DFT (r2SCAN) gives NiPt2Cu in P4/mmm (remark: metallic, and in good metals electrons carry most of the heat) a bulk over shear modulus of 2.79, a longitudinal sound speed of 4.54 km/s, a transverse sound speed of 2.24 km/s, a mean sound speed of 2.51 km/s, a Debye temperature of 315 K and a minimum lattice thermal conductivity of 0.89 W/(m K).
DFT (r2SCAN) gives Ru2NiSi in P4/mmm an absorption of a small sphere in water (400 to 700 nm) of 12 μm²/μm³ and an absorption of a small sphere in water (700 to 1350 nm) of 4.3 μm²/μm³.